{"compound": "YTi2Fe3", "space_group": "P4/mmm", "method": "DFT (r2SCAN)", "crystal density [g/cm^3]": 6.799, "average nearest-neighbor distance ⟨d_NN⟩ [Å]": 2.591, "a-axis lattice constant [Å]": 3.031, "cell parameter along the c axis [Å]": 9.360, "Fe-site bond distance averaged over the first neighbor shell [Å]": 2.784}
{"compound": "Al5As3Sb2", "space_group": "No. 44", "method": "PET-MAD-S 1.6 (machine-learned potential)", "shear modulus (VRH average) [GPa]": 34.57, "polycrystalline Young's modulus (Hill) [GPa]": 86.93, "ν (Hill average)": 0.257, "calculated Vickers hardness (empirical relation) [GPa]": 5.221, "speed of sound (longitudinal, polycrystalline) [km/s]": 5.180, "v_t (polycrystal) [km/s]": 2.962}
{"compound": "MnNi3S4", "space_group": "P-43m", "method": "DFT (PBEsol)", "ν (Hill average)": 0.310, "speed of sound (longitudinal, polycrystalline) [km/s]": 5.122, "v_t (polycrystal) [km/s]": 2.687, "θ_D from the mean sound velocity [K]": 353.2}
{"compound": "BeZn3S4", "space_group": "No. 160", "method": "PBEsol on HSE06 bands+SOC", "electron mobility (directional average, 300 K) [cm² V⁻¹ s⁻¹]": 410.1, "μ_e,ab (300 K) [cm² V⁻¹ s⁻¹]": 403.6, "electron mobility μ_e in the c direction at room temperature [cm² V⁻¹ s⁻¹]": 423.1, "Tr(μ_h)/3 at room temperature [cm² V⁻¹ s⁻¹]": 47.55, "basal-plane hole mobility at room temperature [cm² V⁻¹ s⁻¹]": 61.27, "out-of-plane (c-axis) hole mobility at room temperature [cm² V⁻¹ s⁻¹]": 20.12}
{"compound": "Rb3ClBr2", "space_group": "P-3m1", "method": "vdW-DF3-opt2", "frequency of the lowest Γ-point optical mode (negative values denote imaginary frequencies) [1/cm]": 51.66}
{"compound": "LaY2In", "space_group": "No. 123", "method": "PBEsol+SOC", "electronic density of states near the Fermi level (within about 0.2 eV) [states/eV per atom]": 0.983}
{"compound": "barium aluminum tantalate", "space_group": "No. 225", "system": "uniaxial [001] strain of +1%", "method": "SCAN", "calculated energy band gap [eV]": 4.0}
{"compound": "AlGaB2Sb3As", "space_group": "No. 6", "method": "DFT (LDA)", "remark": "doubtful: it includes the strain energy of another functional's geometry", "ΔH_f [eV/atom]": 0.2}
{"compound": "HfTe", "space_group": "No. 109", "method": "rev-vdW-DF2", "calculated energy band gap [eV]": 0.0}
{"compound": "MgCdZn2S4", "space_group": "No. 8", "method": "optB88-vdW", "m_e* [m_e]": 0.17}
{"compound": "WRu5Si4", "space_group": "No. 123", "method": "DFT (PBEsol)", "remark": "without LO-TO splitting", "ω_max(Γ) [1/cm]": 467}
{"compound": "AlIn3NP3", "space_group": "Cm", "system": "+1.2% shear strain between [100] and [010]", "method": "PET-MAD-S 1.6 (machine-learned potential)", "remark": "without LO-TO splitting", "ω_max(Γ) [1/cm]": 643}
{"compound": "BiTiO3", "space_group": "No. 167", "method": "DFT (r2SCAN)", "electronic density of states near the Fermi level (within about 0.2 eV) [states/eV per atom]": 0.391}
{"compound": "HgIn4As4S", "space_group": "No. 160", "method": "DFT (PBEsol)", "atomic volume [Å³/atom]": 28}
{"compound": "Pb3STe2", "space_group": "No. 164", "method": "DFT (r2SCAN)", "atomic volume [Å³/atom]": 32}
{"compound": "CdPd5As", "space_group": "No. 123", "method": "hybrid DFT (HSE06)", "remark": "without LO-TO splitting", "ω_max(Γ) [1/cm]": 233}
{"compound": "In2AlGaS4", "space_group": "No. 5", "method": "DFT (PBEsol)", "hole effective mass (harmonic mean over directions) [m_e]": 1.129, "shear modulus (VRH average) [GPa]": 8.40, "polycrystalline Young's modulus (Hill) [GPa]": 19.00, "maximum phonon frequency at Γ (simulation cell) [1/cm]": 454.9, "ΔH_mix relative to InAlS2 (C2) and InGaS2 (C2) [meV per atom]": 0.228, "ν (Hill average)": 0.131}
{"compound": "Ba2AuAs", "space_group": "No. 225", "method": "hybrid DFT (HSE06)", "frequency of the lowest Γ-point optical mode (negative values denote imaginary frequencies) [1/cm]": 55.69}
{"compound": "KLiSe", "space_group": "P4/nmm", "system": "at 1.5 GPa", "method": "WC", "calculated lowest direct band-gap energy E_dir [eV]": 2.765}
{"compound": "ZnAu2Al", "space_group": "No. 123", "method": "MACE-MPA-0 (machine-learned potential)", "second-order elastic constant C11 [GPa]": 153.5, "second-order elastic constant C12 [GPa]": 82.92, "second-order elastic constant C13 [GPa]": 118.2, "second-order elastic constant C33 [GPa]": 127.7, "second-order elastic constant C44 [GPa]": 31.08}
{"compound": "TiRuRhMg", "space_group": "No. 216", "method": "PET-MAD-S 1.6 (machine-learned potential)", "remark": "without LO-TO splitting", "ω_max(Γ) [1/cm]": 313}
{"compound": "cubic zirconium(II) oxide", "method": "DFT (r2SCAN)", "remark": "without LO-TO splitting", "ω_max(Γ) [1/cm]": 396}
{"compound": "LaIrGe", "space_group": "No. 129", "method": "DFT (PBEsol)", "calculated energy band gap [eV]": 0.0, "lab value": "LaIrGe (tI12 (LaPtSi), I41md): band gap 0 eV (a metal, no gap)"}
{"compound": "C49 hafnium disilicide", "space_group": "No. 63", "method": "M06-SX", "calculated energy band gap [eV]": 0.0, "lab value": "band gap 0 eV (metallic, no gap)"}
{"compound": "LaScNi2Sn2", "space_group": "No. 164", "system": "pressure: 1 GPa", "method": "HISS", "calculated energy band gap [eV]": 0.0}
{"compound": "Y4Ru3Pd", "space_group": "No. 123", "method": "DFT (PBEsol)", "bulk modulus B [GPa]": 120}
{"compound": "C3Si5Ge8", "space_group": "No. 160", "method": "DFT (PBEsol)", "ΔH_f [eV/atom]": 0.4}
{"compound": "Pd3TeS3Se2", "space_group": "Cm", "method": "TPSS", "electronic density of states near the Fermi level (within about 0.2 eV) [states/eV per atom]": 0.398}
{"compound": "Nb2Pd", "space_group": "No. 69", "system": "ε_biax = +0.5% in the (100) plane", "method": "PET-MAD-S 1.6 (machine-learned potential)", "frequency of the lowest Γ-point optical mode (negative values denote imaginary frequencies) [1/cm]": 71.60}
{"compound": "SnSi4Ge2C", "space_group": "No. 8", "system": "ε_biax = -3% in the (001) plane", "method": "DFT (r2SCAN)", "a-axis lattice constant [Å]": 12.08, "unit-cell parameter b [Å]": 3.626, "cell parameter along the c axis [Å]": 6.852, "crystal density [g/cm^3]": 4.350, "average nearest-neighbor distance ⟨d_NN⟩ [Å]": 2.167, "d_min(Sn–first shell) [Å]": 2.534}
{"compound": "Ba2PdGe", "space_group": "R3m", "method": "DFT (r2SCAN)", "phonon resistivity ρ_ph perpendicular to c at room temperature [uOhm cm]": 38.46, "e-ph resistivity at room temperature (I ∥ c) [uOhm cm]": 172.5, "dimensionless electron–phonon coupling λ_el-ph": 0.237, "electron mean free path at room temperature [nm]": 8.521}
{"compound": "Rh2ZnAl", "space_group": "No. 225", "system": "uniaxial [001] strain of +1%", "method": "DFT (LDA)", "atomic volume [Å³/atom]": 13}